Formula  Symmetry  System  Theory  Remark  Result
reaction 8/3 MoSi2(s) + Mo(C6H6)2(g) → 11/3 MoC(s) + 16/3 SiC(s) + 3 CH4(g)  -  -  rev-vdW-DF2  this method missed its lab check, putting depositions too far uphill  reaction energy (electronic) -5.93 eV; ΔG at 200 °C with each gas at 1 bar -7.23 eV; ΔG at 300 °C with each gas at 1 bar -7.42 eV; ΔG at 400 °C with each gas at 1 bar -7.61 eV
Al₄Sb₃As  P4̄3m  Cuᵢ defect, ordered phase of the alloy  hybrid DFT (HSE06)  a lower state may be missing; this method missed its lab check on levels  E_ZPL (hole capture, initial charge 0) 1.26 eV; reorganisation energy λ for hole capture by a centre of charge 0 0.11 eV; average phonon energy ⟨ħω⟩ for hole trapping at a defect of charge 0 22 meV; classical barrier ΔE_b for non-radiative hole capture in the 0 charge state 3.08 eV; luminescence band maximum for radiative capture of a hole by the defect with charge 0 1.15 eV; emission FWHM at 300 K for hole capture in charge state 0 0.18 eV
amorphous Y₂O₃ network  -  one He atom, most stable site in a single supercell, center 2.35 Å from the nearest unperturbed host atom, shortest guest–host distance d(He–Y) = 2.45 Å  PBE0-D3(BJ) on r2SCAN+rVV10 geometries  not checked against measurements; a learned potential made the glass  solution energy (relative to the free gas, negative if bound) 0.23 eV
hydrogenated amorphous silicon carbon nitride (SiCN:H) with 21 at.% H (model composition Si₄₆N₃₂C₂₆H₂₈)  -  reaction Si-H + HCl → Si-Cl + H2 of one molecule with one Si-H bond, average of 3 typical bonds  rev-vdW-DF2 on r2SCAN+rVV10 geometries  barely checked against measurements; the glass is a bond-switching model; this glass's gap and easiest reactions may be those of defects; probably about 0.2 eV too low, to judge by coupled cluster on molecules; many such bonds gave no path  barrier height ΔE‡ relative to the infinitely separated molecule and glass 1.01 eV; E_act with respect to the molecule's most favorable state next to the bond 0.75 eV
AlH(CH₃)₂ on NiAl(110) (Al/Ni termination) precovered by 1,4-diisopropyl-1,4-diazabutadiene at 1.2 per nm²  -  1.64 nm² cell, iPr-dad: 1,4-diisopropyl-1,4-diazabutadiene  optB88-vdW//rev-vdW-DF2  the same calculation in rev-vdW-DF2 missed its lab check on clean surfaces; the clean surface's cell may differ in width  coverage-induced change in adsorption energy from the clean surface (positive if weaker) -0.16 eV
zinc-blende InP  F-43m  interstitial Ni, charge +1, 1 unpaired electron, no free-carrier scattering, 1e20 defects/cm³  r2SCAN + T-matrix and Boltzmann transport  this method missed its lab check on dopants that give free carriers; the defect's scattering is probably a little low; leaves out scattering by the defect's spin or reorientation  average defect scattering rate of 0.5 THz phonons from the force-constant difference alone 0.025 ns⁻¹; average defect scattering rate of 1 THz phonons from the force-constant difference alone 0.86 ns⁻¹; average defect scattering rate of 1.5 THz phonons from the force-constant difference alone 18 ns⁻¹; average defect scattering rate of 2 THz phonons from the force-constant difference alone 49 ns⁻¹; average defect scattering rate of 3 THz phonons from the force-constant difference alone 37 ns⁻¹
interstitial Au atom in fluorinated silicate glass (SiOF) containing 7% F  -  defect charge +3, E_F at mid-gap, mean over cells (lowest-energy site in each)  DFT (r2SCAN)  not checked against measurements; the glass is a bond-switching model; charge or spin leaves the guest in some cells; an electronic state is unsure  solution energy relative to bulk Au 12.25 eV; solution energy with a gas-phase Au atom as reference 8.83 eV
SiH3N(CH3)2 adsorbed on Si-terminated NiSi2(111) precovered with 3.5 N(CH3)2 per nm²  -  1.15 nm² cell  optB88-vdW//rev-vdW-DF2  the same calculation in rev-vdW-DF2 missed its lab check on clean surfaces; it binds differently on the clean surface  coverage-induced change in adsorption energy from the clean surface (positive if weaker) 0.33 eV